Calculated properties

crystal, system, theory, remark, solution energy (taking up bixbyite Dy2O3 and giving off monoclinic HfO2) [eV per Dy]
"substrate-free HfO2 film with a thickness of 6 cation layers, cut parallel to the (001) plane of the polar Pca21 crystal", "polar axis c, 1×2 cell, with 2 × (OH⁻ added on the positive face and H⁺ added on the negative face), doped with 2 Dy for Hf and 1 O vacancy per 52 Å² cell, dopants in the outermost cation layer at the polarization's negative face", r2SCAN on r2SCAN+rVV10 geometries, not checked against measurements, -0.454